Simulation summary

Crystal, Case, Functional, Remark, Reaction energy from total electronic energies [eV], Reaction free energy at 200 °C with each gas at 1 bar [eV], Reaction free energy at 300 °C with each gas at 1 bar [eV], Reaction free energy at 400 °C with each gas at 1 bar [eV]
reaction 3 MoO2Br2(g) + 4 H2(g) → Mo(s) + 2 MoOBr3(g) + 4 H2O(g), -, RPBE//rev-vdW-DF2, "this method missed its lab check, putting depositions too far uphill", 0.80, 1.63, 1.66, 1.69
reaction Ir(MeCp)(cod)(g) + 9/2 chd(g) → Ir(s) + 9/2 C6H6(g) + 7 C2H4(g), "chd: 1,3-cyclohexadiene, cod: 1,5-cyclooctadiene", r2SCAN+rVV10//rev-vdW-DF2, "this method missed its lab check, putting depositions too far uphill", 1.14, -4.05, -5.03, -6.00
reaction Rh(C2H4)2Cp(g) + 49/2 O3(g) → Rh(s) + 9 CO2(g) + 49/2 O2(g) + 13/2 H2O(g), -, rev-vdW-DF2, "this method missed its lab check, putting depositions too far uphill", -84.12, -93.58, -95.66, -97.68
reaction Ru(CH2CHCHCH2)(PhEt)(g) + 4 NH3(g) → Ru(s) + PhEt(g) + 4 HCN(g) + 7 H2(g), PhEt: ethylbenzene, optB88-vdW//rev-vdW-DF2, "this method missed its lab check, putting depositions too far uphill", 6.78, 0.62, -0.33, -1.30
reaction 4/3 CoAl(s) + [CoCl2]2(g) → 4/3 AlCl3(s) + 10/3 Co(s), -, RPBE//rev-vdW-DF2, "this method missed its lab check, putting depositions too far uphill", -3.30, -1.94, -1.68, -1.41
reaction Al(CH3CH(CH2)CH3)3(g) + RhH(PF3)4(g) → RhAl(s) + 3 CH3C(CH2)CH3(g) + 4 PF3(g) + 2 H2(g), -, optB88-vdW//rev-vdW-DF2, "this method missed its lab check, putting depositions too far uphill", 1.92, -3.74, -4.77, -5.80
reaction Ni(PF3)4(g) + 1/2 [AlCl3]2(g) + 3/2 H2(g) → NiAl(s) + 4 PF3(g) + 3 HCl(g), -, r2SCAN+rVV10//rev-vdW-DF2, "this method missed its lab check, putting depositions too far uphill", 5.15, 1.91, 1.30, 0.69
the reaction MoCl4(g) + Si3H8(g) → MoSi2(s) + SiCl4(g) + 4 H2(g), -, RPBE//rev-vdW-DF2, "this method missed its lab check, putting depositions too far uphill", -3.66, -4.84, -5.06, -5.28